First-principles data

At the r2SCAN level, Cd2MnSbO6 (#12) (remark: not the ground state) shows an a-axis lattice constant of 9.570 Å, a length of lattice vector b of 5.425 Å and a unit-cell parameter c of 5.294 Å.
According to HSE06, a Te dopant on a Si site (Te_Si) in andalusite (Al2SiO5) (site fraction 1/4) has an a-axis lattice constant of 7.789 Å, a length of lattice vector b of 7.950 Å, a unit-cell parameter c of 5.679 Å, an average distance from the dopant site to its 4 nearest neighbors of 1.925 Å and an atomic volume change ΔΩ/Ω_0 of 2.795 %.
According to rVV10, Ru substituting for Ta in TaS2 (R-3m) (1 in 8) has an a-axis lattice constant of 3.401 Å, a unit-cell parameter c of 36.04 Å, an average distance from the dopant site to its 6 nearest neighbors of 2.458 Å and an atomic volume change ΔΩ/Ω_0 of -0.695 %.
According to HSE06, NbVO5 (#129) has an a-axis lattice constant of 6.745 Å, a unit-cell parameter c of 4.122 Å, a volumetric mass density of 3.964 g/cm^3, a ⟨d_NN⟩ of 1.710 Å and a minimum interatomic distance of 1.696 Å.
According to r2SCAN, an Al dopant on a Mg site (Al_Mg) (12-fold site) in Mg6ZnIn2 (#189) (site fraction 1/18) has an a-axis lattice constant of 8.031 Å, a unit-cell parameter c of 3.422 Å, an average distance from the dopant site to its 12 nearest neighbors of 3.102 Å and an atomic volume change ΔΩ/Ω_0 of -1.001 %.
According to r2SCAN, Ca substituting for La in MgLaIr2Ge2 (P-3m1) (1 in 6) has an a-axis lattice constant of 4.312 Å, a unit-cell parameter c of 6.988 Å, an average distance from the dopant site to its 14 nearest neighbors of 3.351 Å and an atomic volume change ΔΩ/Ω_0 of -0.502 %.
At the r2SCAN level, a Cd dopant on an Al site (Cd_Al) in InAlTe3 (#9) (site fraction 1/6) shows an a-axis lattice constant of 7.543 Å, a length of lattice vector b of 13.18 Å, a unit-cell parameter c of 7.379 Å, an average distance from the dopant site to its 4 nearest neighbors of 2.824 Å and an atomic volume change ΔΩ/Ω_0 of 0.306 %.
According to r2SCAN, Cd substituting for In in Y2Sc3InN6 (Pmmm) (1 in 4) has an a-axis lattice constant of 3.304 Å, a length of lattice vector b of 4.657 Å, a unit-cell parameter c of 9.954 Å, an average distance from the dopant site to its 6 nearest neighbors of 2.487 Å and an atomic volume change ΔΩ/Ω_0 of 0.259 %.